Within B3LYP-D4/C-PCM, the second transition state of water attack on the GaP model cluster Ga(OH)₂(H₂O)-PH₂ in aqueous solution (Ga–P cleavage pathway) (2 further explicit waters, in pure water, hydrolysis; at this point: Ga-P breaks) is found to have a r(Ga–P_leaving) of 3.043 angstrom and an imag. freq. (abs. value) of 30 1/cm.
Within optB88-vdW//r2SCAN+rVV10, the reaction MoF6 → MoF5* + F* on bare (100) face of TiN (supercell area of 1.16 nm²) (remark: not checked against measurements; the path was followed in a higher electronic state) is found to have a reaction energy from the separated reactants to the adsorbed products of -6.13 eV.
Sb-doped Si (Fd-3m, 7.7×10²⁰ cm⁻³, 1.56 at.% substitutional Sb) (periodically doped with neutral impurities, r2SCAN cell parameters from before doping, excluding SOC) was studied in DFT (r2SCAN) (remark: not checked against measurements), where its Fermi level position above the CBM equals 0.231 eV.
Within r2SCAN ΔSCF on r2SCAN+rVV10 geometries, an N atom (in a molecule with no bond to the surface; bonded to 2 C and Si) of intact adsorbed SiMe2(NMe2)2 on α-cristobalite SiO₂(101) with 4.9 Q³ silanols/nm² (coverage = 0.61/nm2) (remark: its lab check passed, but had no case like this) is found to have a N 1s core-level binding energy (CLBE, from the surface's pre-adsorption vacuum level, aligned to one measured peak) of 403.93 eV.
A Ga atom (bonded to 4 O at 1.83 to 1.96 Å) (the higher in coupling of 2 such) in amorphous In-Ga oxide (In:Ga = 1:2) (defect-free, quenched sample 2) was studied in HSE06 on r2SCAN geometries (remark: such values missed their lab check; a learned potential made the glass), where its nuclear quadrupole coupling constant C_Q of ⁷¹Ga equals 30.6 MHz.
the gas-phase electron–CH₃CF₃ collision process yielding the CH₃CF₂⁺ fragment ion, a neutral F atom and 2 free electrons (parent molecule: 1,1,1-trifluoroethane) was studied in CCSD(T)//ωB97X-D3(BJ), where its 0 K thermochemical threshold energy equals 13.21 eV.
Within rev-vdW-DF2//r2SCAN+rVV10, the etch step (*Si)3Si(OH) + HCl(g) → (*Si)3SiCl + H2O(g) (HCl replacing OH) on Si(111), with one OH on each top Si atom (1.15 nm² cell) (remark: r2SCAN+rVV10 missed its lab check on barriers; a higher saddle may lie on the way; a lower path may exist; the saddle covers only a later part of the step; the saddle covers only part of the step) is found to have a transition-state energy relative to the adsorbed products of 0.41 eV.
An O atom (neighbours Zn at 1.87 Å (which has 4 O), Zn at 1.93 Å (5 O), Ga at 1.95 Å (5 O); 2.6 Å from the defect) at interstitial H (charge -1; as H on metal; nearest metals Ga at 1.8 Å, In at 1.9 Å, Ga at 2.7 Å, Zn at 3.0 Å and In at 3.1 Å) in amorphous form of InGaZnO₄ was studied in HSE06 on r2SCAN geometries (remark: such values missed their lab check; a learned potential made the glass; usually not the lowest form at this charge), where its ¹⁷O quadrupole coupling C_Q (eQV_zz/h) equals 1.55 MHz and its electric-field-gradient (EFG) asymmetry η equals 0.86.
An O atom (in C2H5O; bonded to C, and to 2 Hf of the surface) of reacted EtOH (split into C2H5O (on Hf) and H (on O)) on bare monoclinic-phase HfO₂ (001) substrate (coverage = 0.95/nm2) was studied in PBEsol ΔSCF on r2SCAN+rVV10 geometries (remark: its lab check passed, but had no case like this; the surface is metastable, as it has a lower form; other products may be lower), where its O 1s core-level binding energy (CLBE, from the surface's pre-adsorption vacuum level, aligned to one measured peak) equals 537.35 eV and its O 1s relative binding energy (substrate line set to zero) equals 1.17 eV.
A surface O atom (bonded to 3 Ru, and to Si of the adsorbate; 0.2 Å above the adsorbate-free surface's top heavy atom) beside intact adsorbed Si2Cl6 on Ru(0001) with one hcp-bound O atom per four top-layer Ru atoms (2×2 periodicity) (coverage = 0.99/nm2) was studied in r2SCAN ΔSCF on r2SCAN+rVV10 geometries (remark: its lab check passed, but had no case like this; at best metastable, as a reacted form is lower), where its O 1s core-level binding energy relative to E_F (calibrated against one experimental peak) equals 530.73 eV.
Within a collision-limit estimate on r2SCAN-D4//PBE0-D3(BJ), the gas-phase reaction ZnMe(NHtBu) → ZnMe + NHtBu (remark: not checked against measurements) is found to have a log₁₀ of the upper-bound high-pressure-limit rate coefficient in s⁻¹ at 200 °C of -15.8, a log₁₀ of the upper-bound high-pressure-limit rate coefficient in s⁻¹ at 300 °C of -9.8 and a log₁₀ of the upper-bound high-pressure-limit rate coefficient in s⁻¹ at 400 °C of -5.6.
An O atom (bonded to 3 In and 1 Ga; 2.84 Å from the defect) at an O vacancy (charge +2; the missing O was bonded to 1 In, 1 Ga and 2 Zn; nearest metals Zn at 2.0 Å, Zn at 2.3 Å, In at 2.6 Å, Ga at 2.9 Å and Ga at 3.2 Å) in amorphous In-Ga-Zn-O (In:Ga:Zn = 5:1:3) was studied in LAK on r2SCAN geometries (remark: such values missed their lab check; a learned potential made the glass; includes a lasting rearrangement of the glass; the sign means little, as η is near 1), where its ¹⁷O quadrupole coupling C_Q (eQV_zz/h) equals 2.28 MHz.
gaseous GaHCl (name: chlorohydridogallium) was studied in ωB97M-V//ωB97X-D3(BJ) (remark: not checked against measurements), where its IE_v equals 8.63 eV, its adiabatic ionization potential equals 7.50 eV, its electron affinity (vertical) equals 1.44 eV, its adiabatic electron affinity EA_ad equals 1.99 eV and its anion vertical electron detachment energy (VEDE) equals 2.39 eV.
gaseous RhCp(C2H4)(CO) (name: carbonyl(cyclopentadienyl)(ethylene)rhodium) was studied in binary-encounter-Bethe (BEB) theory on Hartree-Fock orbitals with an ωB97M-V threshold (remark: not checked against measurements; Hartree-Fock's electronic state may differ from DFT's), where its total electron-impact ionization cross section at 8 eV equals 0.111 Å², its total electron-impact ionization cross section at 10 eV equals 0.668 Å², its total electron-impact ionization cross section at 12 eV equals 1.67 Å², its total electron-impact ionization cross section at 15 eV equals 3.77 Å², its total electron-impact ionization cross section at 20 eV equals 8.21 Å² and its total electron-impact ionization cross section at 30 eV equals 15.4 Å².
The reaction H* + H* → H2(g) (recombinative desorption) at two bonded surface atoms (Al-H and N-H) on otherwise clean AlN(11-20) (1.07 nm² cell) was studied in r2SCAN+rVV10, where its q_Bader of the reacting N atom at the TS equals -2.26 e and its q_Bader of the reacting Al atom at the TS equals 2.48 e.
gaseous AsH2(NEt2) (name: (diethylamino)arsine) was studied in PBE0-D3(BJ)//ωB97X-D3(BJ) (remark: not checked against measurements), where its IE_v equals 8.07 eV.
Within transition-state theory on r2SCAN+rVV10, the reaction N-H* + MoCl5 → N-MoCl4* + HCl at a full inhibitor layer of trichloro(propyl)silane (bound by Si(nPr)Cl3 + H* → SiC3H7Cl2* + HCl; 2.6 per nm²), less one molecule per cell, on amorphous Si₃N₄, surface groups: 4.3 NH₂/nm² + 4.3 NH/nm² (at a gas pressure of 10 Pa, in a 1.16 nm² simulation cell) (remark: not checked against measurements; from a constrained structure, not a true saddle; its edge-sharing tetrahedra may be unusually reactive; one patch of a glass that a learned potential made; the slab has a lower form; with estimated vibrations) is found to have an Arrhenius activation energy E_a with the adsorbed state as initial state, T = 400 °C of 1.21 eV, a log10 of the pre-exponential factor for the reaction from the adsorbed state in s⁻¹ at 400 °C of 13.2, a lg(k/s⁻¹) for the reaction starting from the adsorbed state, 400 °C of 4.1 and a lg of the reactive collision probability at the surface at 400 °C of -9.6.
Within RPBE//rev-vdW-DF2, Co(CH3C(CH2)CH3)(tmeda)Cl adsorbed on Al/Co-terminated CoAl(110) (tmeda: tetramethylethylenediamine) (remark: the same calculation in rev-vdW-DF2 missed its lab check; a bond is so stretched that an adsorbate may be little more than its pieces) is found to have a formation energy (reference states: Co(s), CH₄(g), NH₃(g), HCl(g), H₂(g)) of 11.70 eV.
the gas-phase reaction Sb(NMe2)3 → Sb(NMe2)2 + NMe2 was studied in a collision-limit estimate on ωB97M-V//PBE0-D3(BJ) (remark: not checked against measurements), where its log₁₀ of the upper-bound high-pressure-limit rate coefficient in s⁻¹ at 200 °C equals -4.9, its log₁₀ of the upper-bound high-pressure-limit rate coefficient in s⁻¹ at 300 °C equals -0.6 and its log₁₀ of the upper-bound high-pressure-limit rate coefficient in s⁻¹ at 400 °C equals 2.5.
the gas-phase reaction SiMe2(OMe)2 + H2O → SiMe2(OH)(OMe) + MeOH was studied in r2SCAN-D4//PBE0-D3(BJ) (remark: not checked against measurements), where its heat of reaction at 298 K (ΔH, negative if exothermic) equals 3.5 kJ mol⁻¹.
Within ωB97M-V//ωB97X-D3(BJ), gaseous CF3C(O)OCO (remark: not checked against measurements) is found to have an electron affinity (adiabatic, anion in loosely held pieces) of 4.23 eV.
Within ωB97M-V/SMD//B3LYP-D4, the first intermediate in the aqueous cleavage of the Si-N bond of Si(OSiH3)3-NHSiH3 (a cluster model of silicon oxynitride) by HF2⁻ (3 further explicit waters, etchant at 1 mol/L, associative path; at this point: adduct) is found to have a Wiberg bond index of the Si–N bond to the leaving group of 0.72, a partial charge on the central Si from IAO population analysis of 1.84 e, a charge of the departing N atom in the intrinsic atomic orbital basis of -1.16 e and a WBI(Si–F, new bond) of 0.45.
AlI on Al/Ir-terminated IrAl(110) was studied in rev-vdW-DF2 (remark: this method missed its lab check), where its adsorption energy, with more negative values meaning stronger binding equals -3.40 eV and its formation energy E_f with respect to solid aluminum and gaseous HI and H₂ equals -2.90 eV.
an O vacancy with 2 added F atoms near the amorphous Al₂O₃/bixbyite In₂O₃(001) interface (distance from interface 1 into the amorphous Al₂O₃: 1.2 Å) was studied in DFT (r2SCAN) (remark: one site in one model; shallow levels aren't counted), where its stable defect charge q over the entire band gap of bixbyite-type In₂O₃ equals 0.00 e.
Within DFT (r2SCAN), a Zn atom (bonded to 4 O; 3.21 Å from the defect) at interstitial H (charge -1; as H on metal; nearest metals Zn at 1.8 Å, In at 1.9 Å, Zn at 2.9 Å, Ga at 3.0 Å and Zn at 3.2 Å) in amorphous In-Ga-Zn-O (In:Ga:Zn = 1:1:2) (remark: not checked against measurements; a learned potential made the glass; usually not the lowest form at this charge; without the cell's charged background, about 0.2 eV higher per unit of positive charge; with the core hole its sign may differ) is found to have an initial-state Zn 1s core-level shift (CLS) from the mean Zn binding energy in the defect-free film of -0.10 eV and a defect-induced initial-state shift in the Zn 1s binding energy of the same atom of -0.02 eV.
Within optB88-vdW//rev-vdW-DF2, the reaction MoH(Cp)* → MoH* + (Cp)* on Mo(111) (remark: this method puts whole depositions too far uphill) is found to have a ΔE of reaction with adsorbates at infinite separation of 0.25 eV.
Within r2SCAN + SOC, Zr₂Ir (I4/mcm) (cell and coordinates from the r²SCAN meta-GGA) (remark: the lattice has imaginary phonons at 295 K in one or more functionals) is found to have an average Fermi velocity of 2.93 ×10⁵ m/s.
A vacancy–arsenic defect pair (VSi–AsSi) in 4H-silicon carbide (4H polytype, charge -2, spin 1/2, on the quasi-cubic site of Si and the quasi-cubic site of Si, about C1 symmetry, nucleus: C with 4 Si at 1.87 to 1.91 Å, 2.92 Å from the atom with the most spin) was studied in r2SCAN on HSE06 geometries, where its spin density integrated over the atom's Voronoi cell equals 0.032 electrons.
AlN:Gd (16.7 cat%), layered hexagonal structure with the layers fixed flat (pinned to the wurtzite polymorph's (0001) surface mesh, biaxial in-plane strain of +1%, cation disorder from a single Al₄₀Gd₈N₄₈ SQS) was studied in r2SCAN+rVV10, where its cell volume divided by the number of cation sites equals 21.54 Å³, its axial ratio c/a equals 1.436 and its average in-plane stress (positive = tensile, negative = compressive) equals -18.6 GPa.
Within DFT (r2SCAN), an In atom (bonded to 6 O; 3.13 Å from the defect) at an O vacancy holding two H (charge +2; as one H on metal and a hydroxyl; the missing O was bonded to 1 In and 3 Zn; nearest metals In at 2.0 Å, Zn at 2.1 Å, Zn at 2.3 Å, Zn at 2.8 Å and Zn at 3.1 Å) in amorphous In-Ga-Zn-O (In:Ga:Zn = 3:1:1) (remark: not checked against measurements; a learned potential made the glass; without the cell's charged background, about 0.2 eV higher per unit of positive charge; with the core hole its sign may differ) is found to have an initial-state In 1s core-level shift (CLS) from the mean In binding energy in the defect-free film of -0.20 eV and a defect-induced initial-state shift in the In 1s binding energy of the same atom of 0.03 eV.
Within optB86b-vdW, a 5-layer stack of MoS2 in AbA CaC AbA BaB AcA stacking (stacking sequence read from the bottom up, capital letters denote anions) (remark: not checked against measurements) is found to have a valence band maximum with respect to the top-surface vacuum level of -5.575 eV and a conduction band minimum relative to the top vacuum level of -4.599 eV.
the gas-phase dissociative electron attachment e⁻ + InMe3(PH3) → InMe3⁻ + PH3 was studied in CCSD(T)//ωB97X-D3(BJ) (remark: not checked against measurements), where its 0 K thermochemical threshold energy equals 0.02 eV.